First-principles data

compound & space group & case & functional & remark & result & measured \\
\hline
NpSn3 & P4/mmm & - & HSE06 & - & DOS within ~0.4 eV of E$_F$ 0.419 states/eV per atom; max. atomic spin moment m$_s$ 3.784 μ_B & NpSn3 (Pm-3m): ordered moment 0.28 μB (for Np) \\
monoclinic MgPb$_2$SnTe$_4$ & P2/m & - & r2SCAN & - & calculated lowest direct band-gap energy E$_{dir}$ 0.606 eV & - \\
trigonal W$_5$Se$_6$Te$_4$ & P-3m1 & lattice parameters set to Pt$_5$Se$_6$Te$_4$ values & r2SCAN+rVV10 & - & c$_{33}$ 128.4 GPa; c$_{44}$ 63.10 GPa; Poisson's ratio ν$_H$ in the Hill approximation 0.308 & - \\
hexagonal TiNi$_3$Ge$_2$ & P6$_3$/mmc & - & r2SCAN & - & ΔE$_f$ -0.44 eV/atom & - \\
ScRhSnAl4 & P4/mmm & - & PET-OMat-S (machine-learned potential) & - & bulk modulus B 93 GPa & - \\
Nb6MoRu & Fmmm & - & r2SCAN & - & DOS within ~0.4 eV of E$_F$ 0.692 states/eV per atom & - \\
CdZn2S2Se & R3m & - & vdW-DF-cx & - & ΔE$_f$ -0.72 eV/atom & - \\
Mg2La3YO8 & Amm2 & - & LAK & doubtful & direction-averaged hole mass m$_h$ (harmonic mean) 1.994 m_e & - \\
Mg2CuInSe4 & P1 & P1 order with 54% unlike pairs & MACE-MPA-0 (machine-learned potential) & - & bulk modulus B 44 GPa & - \\
tetragonal CoCu$_3$ & P4/nmm & - & BEEF-vdW & doubtful: it includes the strain energy of another functional's geometry & ΔE$_f$ 0.08 eV/atom & - \\
orthorhombic Zr$_4$N$_4$AtI$_3$ & Pmm2 & - & r2SCAN+D3(BJ) & - & volume per atom 24.6 A^3/atom & - \\
4H-SnS2 & P63mc & +2% uniaxial strain along [11-20] & HSE06+D3 & - & onset of the high-absorption region (α ≥ 10/μm) 3.623 eV; R at 589 nm 20.53 %; index of refraction n for 589 nm light 2.657; imaginary part of the refractive index at 589 nm 0.000; index of refraction n for 193 nm light 2.828; imaginary part of the refractive index at 193 nm 1.994 & unstrained SnS2 (P-3m1): refractive index 2.16 (at 589 nm, least principal value) \\
roquesite (copper indium disulfide) & - & at 4.5 GPa & r2SCAN & - & calculated band gap 0.56 eV & CuInS2 (chalcopyrite, I-42d) at ambient pressure: band gap 1.53 eV \\
tetragonal CrPd & P4/mmm & - & PET-OMat-S (machine-learned potential) & - & bulk modulus B 151 GPa & - \\
cubic KFeO$_3$ & Pm-3m & lattice parameters set to KOsO$_3$ values & rev-vdW-DF2 & - & calculated band gap 0.00 eV & - \\
tetragonal Ni$_3$ZnAl$_2$ & P4/mmm & - & PBEsol & - & volume per atom 11.7 A^3/atom & - \\